Calculated properties

Crystal & Case & Functional & Remark & Result \\
\hline
an O vacancy holding one H in amorphous InGaZnO4 & mean over sites & HSE & a learned potential made the glass; not checked against measurements & reaction energy (eV/H) for vacancy filling from gaseous H$_{2}$, empty q = 0, filled q = +1, Fermi level pinned at the CBM, negative = favorable -0.50 eV; reaction energy (eV/H) for vacancy filling from gaseous H$_{2}$, empty q = +2, filled q = +1, Fermi level pinned at the CBM, negative = favorable -0.48 eV \\
V_O-2H complex in a-InGaZnO with In:Ga:Zn = 5:1:6 & averaged over sites & HSE06 (relaxed in HSE06) & a learned potential made the glass; not checked against measurements & reaction energy (eV/H) for vacancy filling from gaseous H$_{2}$, empty q = 0, filled q = 0, Fermi level pinned at the CBM, negative = favorable 0.24 eV; reaction energy (eV/H) for vacancy filling from gaseous H$_{2}$, empty q = +2, filled q = 0, Fermi level pinned at the CBM, negative = favorable 0.33 eV \\
H_O (one H on an O site) in amorphous In-Ga-Zn oxide with In:Ga:Zn = 1:3:6 & averaged over sites & r²SCAN & a learned potential made the glass; not checked against measurements & reaction energy (eV/H) for vacancy filling from gaseous H$_{2}$, empty q = 0, filled q = +1, Fermi level pinned at the CBM, negative = favorable -0.55 eV; reaction energy (eV/H) for vacancy filling from gaseous H$_{2}$, empty q = +2, filled q = +1, Fermi level pinned at the CBM, negative = favorable -0.44 eV \\